Mg substituting for Cd in CdO (space group F-43m) (1 in 16) was studied in PBEsol, where its theoretical E_gap (HOMO-LUMO) equals 0.000 eV.

Within WC, zinc blende GaSb (space group F-43m) is found to have a theoretical E_gap (HOMO-LUMO) of 0.049 eV.

Within PBE+D3(BJ), a neutral native tellurium interstitial in SSb6Te8 (space group P-1) (simulation box of 30 atoms) is found to have a theoretical E_gap (HOMO-LUMO) of 0.000 eV.

Within HSE06, a cobalt-on-osmium substitution in FeSi-type OsSi (with 25% cobalt) is found to have a theoretical E_gap (HOMO-LUMO) of 0.000 eV, a total spin moment per cell of 1 μ_B and a maximum local spin moment of 1.444 μ_B.

A neutral interstitial lithium atom in BiNa6Sb (space group P-6m2) (simulation box of 24 atoms) was studied in PBE, where its theoretical E_gap (HOMO-LUMO) equals 0.000 eV.

Within HSE03, a bismuth-on-germanium substitution in GeO4Si (space group Cmmm) (sublattice concentration 1/4) is found to have a theoretical E_gap (HOMO-LUMO) of 0.000 eV.

Within HSE06, a carbon-on-nitrogen substitution (site 6 of 8) in AlGa6InN8 (space group Pm) (with 12.5% carbon) is found to have a theoretical E_gap (HOMO-LUMO) of 0.000 eV.

Within PBE+D3(BJ), a tellurium-on-iodine substitution (site 1 of 2) in beta-BiI (space group C2/m) (with 25% tellurium) is found to have a theoretical E_gap (HOMO-LUMO) of 0.000 eV.